At the r²SCAN level, amorphous Al0.71Hf0.16Zr0.07Y0.06Ox (remark: a learned potential made the glass) shows a static dielectric constant of 13.1.
According to r²SCAN, amorphous Ti0.5Nb0.4W0.1Ox (remark: a learned potential made the glass) has a static dielectric constant of 27.8.
According to r2SCAN+rVV10, amorphous Zn63Sn22In15 oxide (remark: a learned potential made the glass) has a density of 6.077 g/cm³, a Young's modulus of 108 GPa, a mean coordination of the cations of 4.84, a mean bond length of 2.044 Å and a formation energy of -1.65 eV/atom.
At the r2SCAN with HSE06's shift level, amorphous silicon boron oxynitride (Si0.73B0.27O0.894N0.647) (remark: a learned potential made the glass) shows a theoretical Tauc gap of 5.30 eV and a refractive index at 633 nm of 1.683.
At the r2SCAN with HSE06's shift level, amorphous As35Sb31Se21Te13 (remark: a learned potential made the glass; this method failed a lab check: Tauc gap, between like materials) shows a theoretical Tauc gap of 0.661 eV.
At the r2SCAN+rVV10 level, amorphous Ge–As–Sb–Se (21 at.% Ge, 28 at.% As, 21 at.% Sb and 30 at.% Se) (remark: a learned potential made the glass) shows a density of 5.113 g/cm³, a Young's modulus of 30.8 GPa, a mean coordination of 2.95, a mean bond length of 2.550 Å and a formation energy of -0.0249 eV/atom.
According to r2SCAN with HSE06's shift, amorphous AlHfOx (Al:Hf = 91:9) (remark: a learned potential made the glass) has a theoretical Tauc gap of 6.01 eV and a refractive index at 633 nm of 1.724.
At the r2SCAN+rVV10 level, amorphous Hf0.67Ga0.27Zr0.06Ox (remark: a learned potential made the glass) shows a density of 8.195 g/cm³, a Young's modulus of 128 GPa, a mean coordination of the cations of 5.95, a mean bond length of 2.066 Å and a formation energy of -3.30 eV/atom.